Simulation summary

## BiNi2Te in P-6m2
r2SCAN meta-GGA results
elastic constant (C11): 163 GPa
elastic constant (C12): 81.2 GPa
elastic constant (C13): 76.2 GPa
elastic constant (C33): 155 GPa
elastic constant (C44): 42.1 GPa

## TlScS2 in R-3m
r2SCAN shifted to the HSE06 gap results
refractive index at 589 nm (across c): 2.87
refractive index at 589 nm (along c): 3.01

## In2Ag7Mg3 in I4/mmm
r2SCAN meta-GGA results
formation energy: -0.15 eV/atom

## Al2ZrSc in Cmmm
r2SCAN meta-GGA results
magnetic moment: 0.00 μB/atom

## InCsSb in C2/m
r2SCAN+rVV10 shifted to the HSE06 gap results
calculated onset above band gap: 0.27 eV
onset of direct absorption at 10 per μm: 1.63 eV
direct absorption at 589 nm: 23 per μm
efficiency of an ideal solar cell 0.5 μm thick by direct absorption: 14.4 %

## SnPd2Li3 in Fddd
r2SCAN meta-GGA results
mean Bader basin volume (Li): 3.6 Å³
mean Bader basin volume (Pd): 27.8 Å³
mean Bader basin volume (Sn): 25.2 Å³

## Ru2Mg4LiH13 in P6_3/mmc
r2SCAN meta-GGA results
gap slope with pressure: 15.8 meV/GPa
calculated gap slope with log volume: -1.05 eV
calculated least direct gap slope with log volume: -1.05 eV
hydrostatic bulk modulus: 66.5 GPa

## V2Co2BaO8 in R-3
r2SCAN+U results
shear modulus: 41.7 GPa
Young's modulus: 106 GPa
Poisson ratio: 0.27
density: 4.82 g/cm³
hydrostatic bulk modulus: 65.4 GPa
universal anisotropy index: 0.94

## AgK2SbS4 in Pnn2
r2SCAN+rVV10 results
distance to the next valence band: 0.45 eV

## Hf3Cu2Al7 in R-3m
r2SCAN meta-GGA results
states at the Fermi level per eV per atom of its element (Hf 5d): 0.87
states at the Fermi level per eV per atom of its element (Cu 3d): 0.093
states at the Fermi level per eV per atom of its element (Al 3p): 0.11

## CuP4N7 in Pmn21
r2SCAN meta-GGA results
electrons per atom (filled shells, Cu 3d): 9.7
band centre from the valence band top (filled shells, Cu 3d): -0.75 eV
electrons per atom (filled shells, P 3p): 1.4
band centre from the valence band top (filled shells, P 3p): -8.26 eV
electrons per atom (filled shells, N 2p): 4.2
band centre from the valence band top (filled shells, N 2p): -5.22 eV

## Ba2Ta2TeO10 in Pbca
r2SCAN meta-GGA results
hole mass (along a): 4.7 m_e
hole mass (along b): 9.4 m_e
hole mass (along c): 14 m_e

## BiPt2Zr2 in P4/mbm
r2SCAN meta-GGA results
states at the Fermi level per eV per atom of its element (Zr 4d): 0.76
states at the Fermi level per eV per atom of its element (Pt 5d): 0.16
states at the Fermi level per eV per atom of its element (Bi 6s): 0.12
states at the Fermi level per eV per atom of its element (Bi 6p): 0.22

## RuCa2P4 in P2_1/c
r2SCAN meta-GGA results
quadrupole coupling size (Ru): 136 MHz
highest NQR line (Ru): 40.5 MHz

## Bi2MoSc6 in P-62m
r2SCAN meta-GGA results
absorption of a small sphere in water (400 to 700 nm): 14 μm²/μm³
absorption of a small sphere in water (700 to 1350 nm): 4.3 μm²/μm³

## FeLi2Br4 in Cmmm
r2SCAN+U results
hole mass (along c): 3.4 m_e
hole mass (along a): 25 m_e